First-principles data

CdSiN2 (R-3m), on the lattice of CdCN2 | r2SCAN meta-GGA | ⟨dNN⟩ 1.726 angstrom | mean Si-site bond distance (CN = 2) 1.557 angstrom
trigonal Cs2LiMnI6 (P-3m1, #164) | PET-OMat-S (machine-learned potential) (remark: without LO-TO splitting) | top zone-centre optical mode 223 cm⁻¹
Sr2Ca2Bi2Se (I4/mmm), at 2 GPa | DFT (PBEsol) | median photon energy of the optical transitions 2.566 eV
orthorhombic V2Pt3 (Immm, #71), at 6 GPa | PET-OMAD-S (machine-learned potential) | volume per atom 13.7 A^3/atom
monoclinic VAg5 (P2/m, #10), at 1.5 GPa | r2SCAN meta-GGA | volume per atom 17.0 A^3/atom
monoclinic ordered YGa0.5Al0.5N2 (C2/m, #12), +1% uniaxial strain parallel to [010] | DFT (PBEsol) (remark: doubtful) | effective mass of electrons 0.37 m_e
rhombohedral Lu6MoO12 | r2SCAN meta-GGA | K0 164 GPa
Ba2HfGeO6 (P4/mmm) | HSE06 hybrid DFT | ρ 7.915 g/cc | ⟨dNN⟩ 2.133 angstrom | lattice constant a 5.634 angstrom | c lattice constant 4.110 angstrom | mean Hf-site bond distance (CN = 6) 2.070 angstrom
Ca2Au2AsSb (P3m1) | r2SCAN meta-GGA | average DOS within approximately ±0.2 eV of the Fermi level 0.069 states/eV per atom
cubic Cu4N (Pm-3m, #221), cell parameters taken from Co4N | MACE-MPA-0 (machine-learned potential) | isotropic shear modulus μ (Hill approximation) 82.42 GPa | aggregate Young's modulus Y (VRH) 223.4 GPa | C11 440.7 GPa | C12 165.8 GPa | C44 57.76 GPa | ν (Hill average) 0.355
cubic NbNi2 (Fd-3m, #227) | MN15-L | average DOS within approximately ±0.2 eV of the Fermi level 1.711 states/eV per atom
tetragonal TiPd (P4/nmm, #129) | DFT (PBEsol) | K0 159 GPa
monoclinic TiVPt2Se8 (P2/m, #10) | HSE06 hybrid DFT (remark: doubtful: it includes the strain energy of another functional's geometry) | formation energy -0.72 eV/atom
In3Al4As4Bi3 (R3m), at 2 GPa | PET-OMat-S (machine-learned potential) | volume per atom 29.0 A^3/atom
trigonal Sc6O6SeS2 (P-31m, #162) | MACE-MPA-0 (machine-learned potential) | isotropic shear modulus μ (Hill approximation) 74.96 GPa | aggregate Young's modulus Y (VRH) 188.3 GPa | C11 228.2 GPa | C12 88.23 GPa | C13 76.25 GPa | C33 219.5 GPa
rhombohedral Cu6Ge (R-3m, #166), at 2 GPa | SevenNet-0 (machine-learned potential) | volume per atom 12.2 A^3/atom
MgTaCo2 (Fm-3m) | MACE-MPA-0 (machine-learned potential) | isotropic shear modulus μ (Hill approximation) 73.79 GPa | aggregate Young's modulus Y (VRH) 193.9 GPa | C11 245.8 GPa | C12 138.0 GPa | C44 91.06 GPa | ν (Hill average) 0.314
Hg2InAlCl4 (Cm) | HSE06 hybrid DFT | effective mass of electrons 0.61 m_e
tetragonal La2AsN (P4/mmm, #123), +2.4% uniaxial strain parallel to [110] | r2SCAN meta-GGA | elastic strain energy 6.652 meV atom⁻¹ | uniaxial stress σ (positive in tension) 3.506 GPa
cubic Hf3Sn (Pm-3m, #221) | r2SCAN meta-GGA (remark: doubtful: two programs disagree under PBEsol) | power reflection coefficient at 589 nm 52.34 % | 589 nm extinction coefficient 2.901 | real part of the complex refractive index at 193 nm 2.103
hexagonal La2NiCuGe2 (P-6m2, #187), (0001)-plane biaxial strain: +2%, cell clamped out of plane | MACE-MPA-0 (machine-learned potential) | elastic strain energy 8.914 meV atom⁻¹ | mean in-plane stress σ∥ (positive = tensile) 3.102 GPa
Zn3Hg2S4Te (Imm2) | r2SCAN meta-GGA | volume per atom 23.6 A^3/atom
orthorhombic ScTiO3 (Pmn21, #31) | r2SCAN meta-GGA (remark: doubtful: the gap is so narrow that the bands may be inverted) | effective mass of electrons 1.82 m_e
tetragonal CaMn2P2 (I4/mmm, #139), (001) in-plane biaxial strain of -1% | DFT-LDA | theoretical bandgap 0.00 eV
zinc-blende InSb (F-43m) | DFT (PBEsol) | formation energy -0.07 eV/atom; vs expt.: formation enthalpy -30.5 kJ/mol (zincblende, 300 K)
orthorhombic V3GaC (Cmcm, #63), at 6 GPa | optB88-vdW | theoretical bandgap 0.00 eV
cubic HfCrRuAl (F-43m, #216), moments aligned in the same direction | WC | net magnetization 0.74 μ_B/atom
TiW2CrN4 (P3m1), P3m1 order with 9% unlike pairs | r2SCAN meta-GGA | lattice constant a 2.838 angstrom | c lattice constant 11.04 angstrom | ρ 11.29 g/cc | ⟨dNN⟩ 2.115 angstrom
rhombohedral SeS2 (R-3m, #166) | HSE06+D3(BJ) (remark: doubtful: it includes the strain energy of another functional's geometry) | formation energy 0.30 eV/atom
monoclinic Pt3Cu7 (Cm, #8) | HSE06 hybrid DFT | average DOS within approximately ±0.2 eV of the Fermi level 0.290 states/eV per atom
orthorhombic CaTl2Bi2 (Cmcm, #63) | DFT (PBEsol) | energy difference ΔE with respect to the P63/mmc phase -135.5 meV atom⁻¹
orthorhombic ordered Ga0.8Al0.2P0.6As0.4 (Imm2, #44) | r2SCAN meta-GGA | volume per atom 21.3 A^3/atom